Calculations on the CoSi<sub>2</sub>–Si junction (type B, Al fraction 1/3 in atomic layer 0, doping density N = 3 × 10²⁰ cm⁻³) with VASP (PBE) yield a Fermi-level penetration into the slab's own bands of 0.00 eV and a log10 of the p-type specific contact resistance of -8.87 Ω cm².